Compound	Space group	Case	Functional	Remark	Result
BaCu2O2	No. 141	point defect Rh_Cu, 1 out of 12	HSE06	doubtful	theoretical largest E_g near the Fermi energy 1.485 eV
Pb2Se3Tl2	No. 2	point defect In_Pb, 1 out of 8	HSE12	-	theoretical largest E_g near the Fermi energy 0.292 eV; theoretical E_LUMO − E_HOMO 0.060 eV; maximum local spin moment 0.191 Bohr magnetons
AsGa2In2P3	No. 1	point defect Sn_Ga (site 3 of 4), 1 out of 8	r2SCAN	doubtful	theoretical largest E_g near the Fermi energy 0.315 eV
Cd3S4Zn	No. 156	point defect Cu_Zn (site 1 of 2), 1 out of 6	r2SCAN	-	theoretical largest E_g near the Fermi energy 1.370 eV; theoretical E_LUMO − E_HOMO 0.044 eV